First-principles data

the gas-phase dissociation HfCl4(thf)⁻ → HfCl4⁻ + THF, thf: tetrahydrofuran
functional: ωB97M-V//ωB97X-D3(BJ)
remark: not checked against measurements
energy change on dissociation at 0 K: 0.47 eV